HISS predicts that zinc blende SnC (remark: doubtful: it includes the strain energy of another functional's geometry) has a ΔH_mix from the Fd-3m end members Sn and C of 812.9 meV atom⁻¹.
DFT (LDA) predicts that Sn7C in P-43m (remark: doubtful: it includes the strain energy of another functional's geometry) has a ΔH_mix from the Fd-3m end members Sn and C of 418.5 meV atom⁻¹.